DFT results

Calculations on ordered CdSiP0.5As1.5 in C2 with HSE06 yield a formation energy per atom of -0.22 eV per atom.
With AM05, we obtain for Pb5Hg2S6Se in Imm2 (remark: doubtful: it includes the strain energy of another functional's geometry) a formation energy per atom of -0.24 eV per atom.
With MACE-MPA-0 (machine-learned potential), we obtain for ordered PbS0.2Te0.8 in R3m (remark: doubtful: it relaxed to a cell whose proportions differ from the given one's by over 8%) a formation energy per atom of -0.28 eV per atom.
Calculations on TiNi2Al in P4/mmm with PET-OMat-S (machine-learned potential) yield a formation energy per atom of -0.52 eV per atom.
With RPA@r2SCAN, we obtain for CaRu2As2 in I4/mmm a formation energy per atom of -0.64 eV per atom.
Calculations on Hf3ZrH8 in I4/mmm with OFR2 yield a formation energy per atom of -0.57 eV per atom.
Calculations on Zr2TiSe4Te2 in C2/m with r2SCAN+D3(BJ) yield a formation energy per atom of -1.29 eV per atom.
Calculations on Cs3Rb3H3BrCl2 in Cm with AM05 yield a formation energy per atom of -1.19 eV per atom.